Simulation summary

Formula & Functional & γ$_{int}$ [J/m^2] \\
\hline
YPd$_3$/β-Ga$_2$O$_3$(-201) interface & r2SCAN meta-GGA & -0.13 \\
NbAl$_3$/Si(111) interface & r2SCAN meta-GGA & 1.29 \\
Dy/Ga$_2$AsSb(001) interface & r2SCAN meta-GGA & -3.23 \\
TiRu/InGaAs$_2$(001) interface & r2SCAN meta-GGA & 1.03 \\
NiSi$_2$/Si(001) interface, with Ga segregated at the interface & r2SCAN meta-GGA & 0.48 \\
HfNi2Si2 on ZnS(001) & r2SCAN meta-GGA & 0.19 \\
Ni$_2$Si/Si(110) interface, with As segregated at the interface & r2SCAN meta-GGA & 1.01 \\
CuSe2 on 6H-SiC(000-1) & r2SCAN meta-GGA & 1.07 \\
HfPt$_3$/c-BN(001) interface & r2SCAN meta-GGA & 4.25 \\
ErSb/6H-SiC(0001) interface & r2SCAN meta-GGA & 1.66 \\
NiSi/AlGaAs$_2$(001) interface & r2SCAN meta-GGA & 1.45 \\
MoSi2 on In2AsP(110) & r2SCAN meta-GGA & 1.86 \\